Computed values

Compound	Space group	System	Method	Remark	Result
AuCoS2	R-3m	(10-10) slab, 4.8 Å film	r2SCAN meta-GGA	doubtful	work function 5.63 eV
ScCuSnS3	P21/m	-	r2SCAN+rVV10+SOC	-	calculated widest gap near the Fermi level 1.009 eV; calculated gap between filled and empty levels 1.009 eV